First-principles data

Within optB88-vdW//rev-vdW-DF2, the reaction Pt(CH2CHCH2)2* → Pt(CH2CHCH2)* + CH2CHCH2* on Si-terminated PtSi(011) (axes b < a < c) precovered with 17.7 Pt per nm² (slab cell with a surface area of 1.58 nm²) (remark: the same calculation in rev-vdW-DF2 missed its lab check on clean surfaces' barriers; the surface itself rearranges) is found to have an intrinsic activation energy of the surface step, from the adsorbed reactant of 0.16 eV and a transition-state level on the energy profile, with the gas-phase reactant as zero of -3.20 eV. Within RPBE//rev-vdW-DF2, the reaction SiH2Cl2* → SiHCl2* + H* on Si-terminated tetragonal WSi2(112) precovered with 14.5 Si per nm² (1.24 nm² cell) (remark: the surface itself rearranges; the layer rearranges into a lower form than its reference; an adsorbed state may be short-lived; the search may have missed a lower arrangement of the layer) is found to have an intrinsic activation energy of the surface step, from the adsorbed reactant of 0.49 eV. Within optB88-vdW//rev-vdW-DF2, BH3* → BH2* + H* on acac-precovered Ir(111) (1.9 acac/nm²) (1.61 nm² cell, acac: acetylacetonate) (remark: the same calculation in rev-vdW-DF2 missed its lab check on clean surfaces' barriers; the saddle is mainly another motion than the bond's breaking; further bonds break past the saddle) is found to have an intrinsic activation energy of the surface step, from the adsorbed reactant of 0.02 eV and a reverse Ea relative to isolated adsorbed products of 0.01 eV. Within RPBE//rev-vdW-DF2, CHCHCHCHCH* dissociation to CHCHCCHCH* + H* at the (100) surface of rhodium is found to have an intrinsic activation energy of the surface step, from the adsorbed reactant of 0.18 eV. the reaction TiCpCl3* → TiCl3* + (Cp)* on Si-terminated C54-TiSi2(111) precovered with 3.3 (Cp) per nm² (1.82 nm² cell) was studied in rev-vdW-DF2 (remark: this method missed its lab check on clean surfaces' barriers; only an estimate, as no saddle converged), where its intrinsic activation energy of the surface step, from the adsorbed reactant equals 2.62 eV and its transition-state level on the energy profile, with the gas-phase reactant as zero equals 1.98 eV. Within optB88-vdW//rev-vdW-DF2, splitting of chemisorbed CH3CH2CH3 into adsorbed CH3CH2CH2 and a hydrogen adatom on Al-terminated Ni2Al3(10-11) (remark: the same calculation in rev-vdW-DF2 missed its lab check) is found to have an intrinsic activation energy of the surface step, from the adsorbed reactant of 1.14 eV and a transition-state level on the energy profile, with the gas-phase reactant as zero of 0.78 eV. the reaction SiH* → H* + Si* on Si-terminated Mo3Si(110) precovered with 14.8 Si per nm² (slab cell with a surface area of 1.35 nm²) was studied in optB88-vdW//rev-vdW-DF2 (remark: the same calculation in rev-vdW-DF2 missed its lab check on clean surfaces' barriers; an adsorbed state may be short-lived; the layer has a lower arrangement that the search missed), where its intrinsic activation energy of the surface step, from the adsorbed reactant equals 0.69 eV. Within r2SCAN+rVV10//rev-vdW-DF2, the reaction MoO2(acac)2* → MoO2(CH3C(O)CHC(CH2)O)(acac)* + H* on Mo(321) (acac: acetylacetonate) (remark: the same calculation in rev-vdW-DF2 missed its lab check; the barrier may be far too high, as the path may not begin at the reactant's lowest pose) is found to have an intrinsic activation energy of the surface step, from the adsorbed reactant of 0.50 eV. Within rev-vdW-DF2, the reaction TaCp(NH)* → Ta(NH)* + (Cp)* on N-terminated ε-TaN(10-11) (remark: this method missed its lab check; the saddle has no imaginary mode on a rigid slab; a much lower path may exist) is found to have an intrinsic activation energy of the surface step, from the adsorbed reactant of 2.68 eV. Within RPBE//rev-vdW-DF2, the reaction Ru(EtCp)2* → Ru(EtCp)* + (EtCp)* on Ru(10-15) precovered with 1.2 (EtCp) per nm² (slab cell with a surface area of 1.69 nm²) (remark: an adsorbate's ring lies on the surface, and has nearly left its metal; an adsorbed state may be short-lived; the barrier may be far too high, as the path may not begin at the reactant's lowest pose; the reactant is unbound in this method, so this means little) is found to have an intrinsic activation energy of the surface step, from the adsorbed reactant of 0.33 eV. the reaction Mo(N(CH3)2)4* → Mo(N(CH3)2)3* + N(CH3)2* on Si-terminated tetragonal MoSi2(112) precovered with 4.8 CH3 per nm² (slab cell with a surface area of 1.65 nm²) was studied in RPBE//rev-vdW-DF2 (remark: the surface itself rearranges; the layer rearranges into a higher form than its reference, and a lower one may exist; DFT didn't follow the whole path; the reactant is unbound in this method, so this means little), where its intrinsic activation energy of the surface step, from the adsorbed reactant equals 5.14 eV. the reaction AlH(CH3)2I* → AlH(CH3)I* + CH3* on Al/Cu-terminated η2-CuAl(001) (axes b < c < a) was studied in RPBE//rev-vdW-DF2 (remark: the saddle is mainly another motion than the bond's breaking), where its intrinsic activation energy of the surface step, from the adsorbed reactant equals 0.86 eV.